* Ag6Au2Mn (P-1): HISS net spin moment 0.52 μ_B/atom
* BaFeN3(010) (C2/m), 8.9 Å thick layer: DFT-r2SCAN net spin moment 0.30 μ_B/atom
* Co8Ti(101) (I4/mmm), 9.5 Å thick layer: DFT-r2SCAN (remark: doubtful) net spin moment 1.44 μ_B/atom
* CrFe2Al (F-43m): TPSS net spin moment 1.61 μ_B/atom [observed: CrFe2Al (L21, Fm-3m): saturation moment per atom 0.417 μB (4.2 K)]
* Mn2ZnZr3(110) (P4/mmm), 4.5 Å thick layer: DFT-r2SCAN net spin moment 0.47 μ_B/atom
* As2NiSrTi(100) (I-4m2), 5.9 Å thick layer: DFT-r2SCAN net spin moment 0.22 μ_B/atom
* CoMgO6Y2 (R-3): r2SCAN+rVV10 net spin moment 0.10 μ_B/atom
* Fe2RhTi(110) (F-43m), 4.2 Å thick layer: vdW-DF (remark: doubtful) net spin moment 1.07 μ_B/atom
* FeNi3Pt (Cm): WC net spin moment 0.98 μ_B/atom
* HfFeRhAl (F-43m), (110) surface, 4.3 Å film: DFT-PBEsol net spin moment 0.25 μ_B/atom
* TbPtSb (F-43m): v2-sregTM net spin moment 2.00 μ_B/atom
* CoPSrZn(101) (P4/nmm), 7.0 Å thick layer: DFT-r2SCAN net spin moment 0.00 μ_B/atom
* CoGe3Pr (I4mm): SOGGA net spin moment 0.42 μ_B/atom
* Mn2Zn5(001) (C2/c), 10.2 Å thick layer: DFT-PBEsol (remark: not the ground state) net spin moment 0.88 μ_B/atom
* Fe12Ge2InZn (I4/mmm): BEEF-vdW net spin moment 1.73 μ_B/atom
* AgCuF3(001) (Pnma), 11.0 Å thick layer: MGGAC (remark: doubtful) net spin moment 0.20 μ_B/atom
* MnAu2Ga (Fm-3m), (110) surface, 8.9 Å film: optPBE-vdW net spin moment 1.05 μ_B/atom
* PtS6SnV (Cm), 2D sheet, 2 ML: rVV10 net spin moment 0.11 μ_B/atom
* Bi2F8Fe(001) (C2/m), 8.8 Å thick layer: DFT-r2SCAN net spin moment 0.36 μ_B/atom
* Al4CoCuRu2(110) (P4mm), 6.3 Å thick layer: DFT-HSE06 net spin moment 0.11 μ_B/atom
* Sc2Fe3Cu (P63/mmc), (10-10) surface, 4.2 Å film: r2SCAN+rVV10 net spin moment 1.13 μ_B/atom
* NpH2 (Fm-3m): DFT-PBEsol (remark: not the ground state) net spin moment 1.28 μ_B/atom
* strontium manganite (SrMnO3) (Pm-3m): DFT-HSE06 net spin moment 0.60 μ_B/atom
* Al2Co3Ni (P4/mmm): DFT-r2SCAN (remark: doubtful) net spin moment 0.47 μ_B/atom